Simulation summary

HSE06 predicts that the (010) face of ordered Cd0.2Hg0.8S (#8) (6.2 Å thick film) has a mean nearest-neighbour distance of 2.491 angstrom, a geometric slab thickness excluding atomic radii of 4.445 angstrom and a minimum atomic pair distance r_min of 2.453 angstrom.
r2SCAN predicts that the (11-20) face of Fe2CoNi3 (#164) (4.9 Å thick film) has an average DOS within approximately ±0.2 eV of the Fermi level of 0.940 states/eV per atom, a spin polarization near the Fermi level of -68.67 % and a largest on-site spin moment of 3.276 Bohr magnetons.
PBEsol predicts that ordered Hf0.25Zr0.75SeH2 (#160) has a polycrystalline shear modulus in the Voigt-Reuss-Hill approximation of 72.41 GPa, a Hill Young's modulus EH of 178.3 GPa, a c11 of 236.1 GPa, a c12 of 66.28 GPa, a c13 of 37.30 GPa and a c33 of 243.6 GPa.
PBEsol gives MgCo2B2 (#139) (remark: without LO-TO splitting) a top zone-centre optical mode of 578 cm-1.